DFT results

compound  case  functional  remark  energy of the 0/-2 transition level relative to the valence-band edge of GaN [eV]
O_i near the Al2SiO5/GaN(0001) interface  1.3 Angstrom into the amorphous Al2SiO5 layer from interface 2, the N-face (000-1) GaN/Al2SiO5 interface, +2 state bonded to 2 Al + 1 Si, -2 state bonded to 3 Al  TASK  one site in one model; includes a wider rearrangement of the stack; the defect moves or rebonds away from this site; its depth differs with its charge; the same calculation in HSE06 missed its lab check  1.15